- LiLuAg₂P₂ (lithium lutetium silver phosphide) (P3̄m1, no. 164), on the lattice of LiLaAg2P2: WC (remark: doubtful: the gap is so narrow that the bands may be crossed or inverted) theoretical lowest direct band-gap energy E_dir 0.185 eV
- Rb2CdF2Cl2 (I4/mmm): DFT-r2SCAN total (electronic + ionic) dielectric constant 6
- La₃NbO₇ (lanthanum niobium oxide) (Cmcm, no. 63): optB86b-vdW theoretical energy gap 3.0 eV [measured: La3NbO7 (phase not stated): band gap 3.9 eV (powder)]
- Pt-Sn compound Pt₇Sn (Fm3̄m, no. 225): LAK density of states within about 0.2 eV of the Fermi energy 1.135 states/eV per atom